Calculated properties

Within HSE, a Si dangling bond (backed by three Si) with P in place of the Si near the interface of nitrided SiO2 on Si(001) (1.4 Å into the Si from interface 1) (remark: one site in one model; shallow levels aren't counted) is found to have a Fermi-level-independent charge state within the band gap of Si of 0.00 e.